r²SCAN+rVV10 gives a neutral antimony vacancy defect (Vac_Sb) in ScSbTe3 in R3m (Sb-rich) a formation energy of 0.23 eV. DFT (r2SCAN) gives a neutral copper vacancy defect (Vac_Cu) in AgCu2AsTe4 in I-42m (Cu-rich) a formation energy of 0.32 eV. DFT (r2SCAN) predicts that a neutral zinc vacancy defect (Vac_Zn) in Sc3RhZn2 in Cmmm (Zn-rich) has a formation energy of 1.50 eV. r²SCANh gives a neutral nitrogen vacancy defect (Vac_N) in Sr2Si5N8 in Pmn21 (N-rich) a formation energy of 4.75 eV. DFT (r2SCAN) predicts that a neutral O vacancy in SnIrO4 in P21/c (O-rich) has a formation energy of 4.06 eV. DFT (r2SCAN) predicts that a neutral niobium vacancy defect (Vac_Nb) in SrCaLaNbO6 in Pc (Nb-rich) has a formation energy of 15.88 eV. DFT (r2SCAN) predicts that a neutral silver vacancy defect (Vac_Ag) in Ag4HgGe2S7 in Cc (Ag-rich) has a formation energy of 0.90 eV. DFT (r2SCAN) gives a neutral nitrogen vacancy defect (Vac_N) in HfZr2N in Cmc21 (N-rich) a formation energy of 4.17 eV.